Calculations on TaCu3 (#225) with PBEsol yield a formation energy per atom of 0.10 eV per atom.
Calculations on W2Ru3Pt3 (#187) with SOGGA yield a formation energy per atom of -0.20 eV per atom.
Calculations on SnGe5N8 (Pm) with r²SCAN+D3(BJ)-ATM (remark: doubtful: it includes the strain energy of another functional's geometry) yield a formation energy per atom of -0.10 eV per atom.
Calculations on Sc2IrCu (#225) with PBEsol yield a formation energy per atom of -0.68 eV per atom.
With optB88-vdW, we obtain for W2RuPt (#65) a formation energy per atom of -0.11 eV per atom.
Calculations on Cd3Sc3P3SeS2 (#8) with PBEsol yield a formation energy per atom of -0.81 eV per atom.
Calculations on Zr2AuGa (#123) with LDA yield a formation energy per atom of -0.63 eV per atom.
Calculations on Sn4PbGeSi2 (#8) with optB86b-vdW (remark: doubtful: it includes the strain energy of another functional's geometry) yield a formation energy per atom of 0.19 eV per atom.
Calculations on Sc2GeC (#160) with HSE06 yield a formation energy per atom of -0.73 eV per atom.
Calculations on ordered ZrTe0.75Se0.25 (#107) with PET-OMat-S (machine-learned potential) (remark: doubtful: it includes the strain energy of another functional's geometry) yield a formation energy per atom of -0.96 eV per atom.
Calculations on CdHg3TeSSe2 (Amm2) with r2SCAN yield a formation energy per atom of -0.32 eV per atom.
Calculations on V3C2 (#167) with BLYP yield a formation energy per atom of -0.55 eV per atom.